Computed values

Calculations on Au on Sc's site in L12 Al3Sc (Pm-3m) with r2SCAN (remark: not checked against measurements) yield a lowest principal value of the elastic dipole (positive if it expands the crystal) of 1.2 eV, a middle principal value of the elastic dipole (positive if it expands the crystal) of 1.2 eV and a highest principal value of the elastic dipole (positive if it expands the crystal) of 3.0 eV.